Calculated properties

At the DFT-r2SCAN level, δ-titanium mononitride (ε_biax = -2.4% in the (111) plane) shows a resistivity at 300 K of 14 μΩ cm. Experiment gives unstrained TiN (face-centred cubic, Fm-3m) a resistivity of 21.7 μΩ cm.
According to DFT-PBEsol, Ru4RhAg (P-6m2) has a resistivity at 300 K of 13 μΩ cm.
At the DFT-r2SCAN level, PdCu3 (Pmm2, #25) shows a resistivity at 300 K of 3 μΩ cm.
According to DFT-PBEsol, MgY2Li (P4mm) has a resistivity at 300 K of 98 μΩ cm.
At the DFT-PBEsol level, Pt3Au (P-6m2, #187) shows a resistivity at 300 K of 15 μΩ cm.
At the DFT-PBEsol level, Sc3NiCu2 (P4/mmm) shows a resistivity at 300 K of 21 μΩ cm.
According to DFT-PBEsol, NbTiC2 (Pmmn, #59) has a resistivity at 300 K of 18 μΩ cm.
At the DFT-PBEsol level, BaAg2PtAu (I4mm, #107) shows a resistivity at 300 K of 13 μΩ cm.
At the DFT-r2SCAN level, ScAlSn (Cmcm) shows a resistivity at 300 K of 26 μΩ cm.
At the DFT-r2SCAN level, Mo3W2Al (P4/mmm, #123) shows a resistivity at 300 K of 64 μΩ cm.
At the DFT-r2SCAN level, Ba2Cu3 (R-3m, #166) (remark: doubtful) shows a resistivity at 300 K of 36 μΩ cm.
At the DFT-r2SCAN level, YRuZnSi2 (I-4m2, #119) shows a resistivity at 300 K of 55 μΩ cm.
At the DFT-PBEsol level, Sr2AgAl (Fm-3m, #225) shows a resistivity at 300 K of 37 μΩ cm.
At the DFT-PBEsol level, W3Si4 (I4/mmm, #139) shows a resistivity at 300 K of 19 μΩ cm.
According to DFT-PBEsol, ZrNbVW (F-43m) (on the lattice of TiNbVW) has a resistivity at 300 K of 21 μΩ cm.
According to DFT-PBEsol, Nb2CuSn (P4/mmm, #123) has a resistivity at 300 K of 16 μΩ cm.
According to DFT-PBEsol, TiRu4Zn2Ge (P4/mmm, #123) has a resistivity at 300 K of 19 μΩ cm.
According to DFT-PBEsol, Ba2Mg3Zn (R-3m, #166) (remark: doubtful) has a resistivity at 300 K of 141 μΩ cm.
At the DFT-PBEsol level, WNbC2 (Amm2) (on the lattice of WMoC2) shows a resistivity at 300 K of 24 μΩ cm.
At the DFT-PBEsol level, platinum (Fm-3m, #225) (uniaxial strain ε = +3% along [001]) shows a resistivity at 300 K of 8 μΩ cm. Experimentally, unstrained Pt (Fm-3m) has a resistivity of 10.6 μΩ cm (bulk).
According to DFT-r2SCAN, W6IrAl (Pm-3) has a resistivity at 300 K of 103 μΩ cm.
According to DFT-r2SCAN, tantalum hemicarbide (Pnnm, #58) has a resistivity at 300 K of 21 μΩ cm. When Ta2C (hexagonal) is measured, the resistivity is 80 μΩ cm.
According to DFT-r2SCAN, BaCaCu (I4mm, #107) has a resistivity at 300 K of 41 μΩ cm.
According to DFT-PBEsol, Mg4Al (I4/m, #87) has a resistivity at 300 K of 6 μΩ cm.